Calculated properties

* CdSnO$_3$ (cadmium metastannate) (R3c), $\mathrm{F_{i}}^{×}$, 40-atom cell: LDA calculated largest gap near E$_F$ 0.319 eV, calculated ε(lowest unoccupied) − ε(highest occupied) 0.319 eV; vs expt.: undoped CdSnO3 (perovskite): band gap 3.0 eV
* Co5Al3 (Cmmm): PBEsol+DMFT max. long-lived d moment (PM state) 1.533 μ_B, largest unscreened (instantaneous) d-shell local moment 1.831 μ_B, mass enhancement m*/m 4.237
* As$_2$MgSn$_2$ (R$\bar{3}$m), (11$\bar{2}$0) face, 6.1 Å film: SG4 E$_{vac}$ − E$_{CBM}$ 3.79 eV
* NbAu2 (P6/mmm), Pd substituting for Nb, 1 in 9: r²SCAN+rVV10 average DOS within approximately ±0.4 eV of the Fermi level 0.411 states/eV per atom
* Ag$_5$Pd (Cmmm), $\mathrm{Co_{Pd}}$, 1 in 6: GGA-PBEsol average DOS within approximately ±0.4 eV of the Fermi level 0.363 states/eV per atom, spin polarisation near the Fermi level -22.61 %, total magnetic moment per cell 1.594 μ_B, maximum local spin moment 1.727 μ_B
* RuCu3Zn4 (P4/mmm): r²SCAN a-axis lattice constant 3.929 angstrom, unit cell dimension c 6.581 angstrom
* Co$_2$Ni$_5$Pd (R3m), (11$\bar{2}$0) face, 3.8 Å film: r²SCAN average DOS within approximately ±0.2 eV of the Fermi level 0.926 states/eV per atom, spin polarisation near the Fermi level -67.32 %, maximum local spin moment 2.213 μ_B
* Cs$_2$Li$_2$Se$_4$Ti (C222): r²SCAN m$_h$* (harmonic average over directions) 1.055 m₀, median ħω of optical transitions 5.914 eV
* Hf3SnO8 (P2), Ta substituting for Hf (site 1 of 3), 1 in 6: HSE calculated largest gap near E$_F$ 4.479 eV, calculated ε(lowest unoccupied) − ε(highest occupied) 0.000 eV
* Bi2Sb4Se3Te6 (P3m1), Ti substituting for Bi (next to 6 Te), 1 in 6: LDA (remark: doubtful: the moment doesn't fit the electron count, so bands are partly filled on this k-mesh) calculated ε(lowest unoccupied) − ε(highest occupied) 0.000 eV
* AlAuS$_2$ (P2/c): r²SCAN volume 18.8 Å^3/atom
* Ge$_{10}$Mo$_4$W (Fmmm), (001) face, 11.7 Å film: HSE average DOS within approximately ±0.2 eV of the Fermi level 0.487 states/eV per atom